Simulation summary

| crystal | space group | case | functional | remark | result | experiment |
|---|---|---|---|---|---|---|
| full-Heusler Ba2AuSb | - | - | r²SCAN+rVV10 | - | one-dimensional rms displacement of Ba atoms at 298 K 0.122 Å; one-dimensional rms displacement of Au atoms at 298 K 0.179 Å; one-dimensional rms displacement of Sb atoms at 298 K 0.113 Å | - |
| δ′-strontium metasilicate | - | - | DFT-HSE06 | - | electronic dielectric constant 2.76; index of refraction 1.66; birefringence magnitude 0.005; electronic zero-frequency reflectivity R(0) 0.062; electronic polarizability 6.02 Å³ per formula unit | SrSiO3 (monoclinic): refractive index = 1.599 (at 589 nm, smaller of two listed indices) |
| PtS2 (platinum disulphide) | R-3m | T = 300 K | r²SCAN+rVV10 | - | median vg of heat-carrying phonons along the direction of lowest κ 1.0 km/s; median relaxation time of heat-carrying phonons along the lowest-κ direction 84 ps | - |
| AgAlSe2 | P-4m2 | - | r²SCAN+rVV10 | - | one-dimensional rms displacement of Ag atoms at 0 K 0.057 Å; one-dimensional rms displacement of Al atoms at 0 K 0.054 Å; one-dimensional rms displacement of Se atoms at 0 K 0.046 Å | - |
| YOF | Pnma | holes | r²SCAN + SOC | - | maximum S²σ/τ at 300 K 35 ×10¹⁰ W/(m K² s); maximum S²σ/τ at 600 K 69 ×10¹⁰ W/(m K² s); maximum S²σ/τ at 900 K 86 ×10¹⁰ W/(m K² s) | - |
| NiSO4·H2O | C2/c | - | r²SCAN+U | - | vibrational free energy F_vib at T = 50 K 142 meV atom⁻¹; vibrational free energy F_vib at T = 100 K 141 meV atom⁻¹; vibrational free energy F_vib at T = 200 K 135 meV atom⁻¹; vibrational free energy F_vib at T = 298 K 124 meV atom⁻¹; vibrational free energy F_vib at T = 600 K 62 meV atom⁻¹; vibrational free energy F_vib at T = 1000 K -66 meV atom⁻¹ | - |
| Nb4AlC3 MAX phase | - | - | DFT-r2SCAN | - | electron-phonon coupling strength 0.38; Σλ_ν/λ for the three lowest phonon branches (ν = 1–3) 14 %; critical temperature for superconductivity 0.32 K; superconducting Tc from anisotropic theory 0.40 K; superconducting transition temperature from the McMillan formula 0.38 K; Tc^AD 0.38 K | - |
| ordered Cd0.5Zn0.5Se0.5S0.5 | P3m1 | - | DFT-r2SCAN | signs depend on the cell's orientation | electronic contribution to the electro-optic coefficient r33 2.29 pm/V; electronic contribution to the electro-optic coefficient r51 -1.07 pm/V; electronic contribution to the electro-optic coefficient r13 -1.09 pm/V; electronic contribution to the electro-optic coefficient r22 0.61 pm/V | - |
| VTe2 (vanadium(IV) telluride) | C2/m | - | r²SCAN+rVV10 | - | shortest V–Te bond length 2.68 Å | - |
| wurtzite InP | P63mc | at 300 K | r²SCAN+rVV10 | - | frequency ω at which the normalized cumulative κL reaches 50% 49 cm^-1; frequency ω at which the normalized cumulative κL reaches 90% 93 cm^-1 | - |
| NaY3SiS7 | P63 | - | DFT-HSE06 | - | electronic dielectric constant 6.02; index of refraction 2.45; birefringence magnitude 0.031; electronic zero-frequency reflectivity R(0) 0.177; electronic polarizability 36.7 Å³ per formula unit | - |
| Ba3WO6 (tribarium tungstate) | P2_1/c | - | DFT-r2SCAN | - | electronic dielectric constant 4.18; ionic dielectric constant ε_ion 23.1; index of refraction 2.04; birefringence magnitude 0.022; electronic zero-frequency reflectivity R(0) 0.118; electronic polarizability 20.8 Å³ per formula unit | - |
| AcSI | R-3m | - | r²SCAN+rVV10 | - | volume 38.1 Å³/atom | - |
| ZnGa2GeN4 | I-42m | T = 300 K | DFT-r2SCAN | - | lattice component of thermal conductivity (κl) 86 W/m-K; κL (isotopically pure) 95 W/m-K; lattice thermal conductivity at a grain size of 100 nm 27 W/m-K; phonon thermal diffusivity Dph 33 mm²/s; heat capacity at constant volume (Cv) 2.57 MJ/(m³ K); heat-capacity-weighted anharmonic linewidth (% of frequency) 0.39 | - |
| zincite (zinc monoxide) | - | holes | PBEsol on HSE06 bands + SOC | - | energy of the highest-frequency phonon mode 71 meV | - |
| Ba6Mg11F34 | P-1 | T = 300 K | DFT-r2SCAN | - | third-order force as a percentage of the second-order force for classical thermal displacements 18; 4ph percentage of the scattering rate of heat-carrying modes 9; tunnelling contribution as a percentage of thermal conductivity 40 | - |
| InHf3F15 | R-3c | T = 600 K | DFT-r2SCAN | - | a-axis lattice thermal conductivity 1.6 W/m-K; κL along b 1.6 W/m-K; lattice thermal conductivity along the c axis 2.1 W/m-K | - |
| SmPdTl | P-62m | - | DFT-r2SCAN | - | resistivity temperature coefficient α at 300 K 0.34 % per K; electrical resistivity at 77 K 11 micro-ohm cm; 8 nm wire resistivity at 300 K along the best of three axes 37 micro-ohm cm; current-weighted MFP at 300 K 4.7 nm; Drude relaxation time at 300 K 8.0 fs; electronic thermal conductivity from the Wiedemann–Franz law at 300 K 14 W/m-K | - |
| TlPt2Se3 | P-3m1 | holes | HSE06 + SOC | - | S (600 K, doping 1e+18 cm⁻³) 577 μV K⁻¹; S (600 K, doping 1e+19 cm⁻³) 383 μV K⁻¹; S (600 K, doping 1e+20 cm⁻³) 212 μV K⁻¹; S (600 K, doping 1e+21 cm⁻³) 75 μV K⁻¹ | - |
| BaY6Si3B6O24F2 | P3m1 | - | DFT-r2SCAN | signs depend on the cell's orientation | piezoelectric stress coefficient e15 -0.32 C/m2; piezoelectric stress coefficient e22 0.05 C/m2; piezoelectric stress coefficient e31 0.02 C/m2; piezoelectric stress coefficient e33 -0.60 C/m2 | - |
| Na2MgSiO4 | Pc | - | DFT-r2SCAN | - | largest electro-optic tensor element rij 1.23 pm/V; largest product of the cubed refractive index and the Pockels coefficient 4.63 pm/V; maximum n³r/ε with ε along the applied field 0.80 pm/V | - |
| Na2Te4O9 (disodium tetratellurite) | P-1 | - | DFT-r2SCAN | - | electron–LO-phonon coupling constant αe 3.75; Eb (electron polaron) 189 meV; polaron-renormalized electron effective mass 2.9 m_e; hole Fröhlich parameter αh 6.38; average longitudinal optical (LO) phonon energy 48 meV | - |
| CaNb3O8 | Cm | - | PBEsol+U | - | stiffness coefficient c46 5.2 GPa | - |
| BaCaAuSb | F-43m | - | r²SCAN+rVV10 and r²SCAN | - | most intense Raman peak 116 cm^-1; percentage share of the strongest Raman line in the spectrum's area 83; Raman scattering efficiency of the most intense mode 8800 ×10⁻⁹ per cm per sr; combined scattering efficiency of all Raman-active modes 11000 ×10⁻⁹ per cm per sr; Tr(ε∞)/3 19.25 | - |